Simulation summary

SevenNet-0 (machine-learned potential) predicts that Ag2CdGeS3Se [Cm] has a shear modulus (Hill average) of 10.75 GPa, a Young's modulus (Hill average) of 30.03 GPa, a Poisson's ratio (Hill average) of 0.397, a longitudinal speed of sound in a polycrystal of 3.596 km/s, a transverse speed of sound in a polycrystal of 1.488 km/s and an elastic Debye temperature of 172.3 K.